Simulation summary

When C4O6 in No. 14 is calculated with HSE06+D3(BJ), the formation energy per atom is -0.73 eV/atom.

When Ir2Rh in No. 139 is calculated with vdW-DF2, the calculated band-gap energy is 0.00 eV.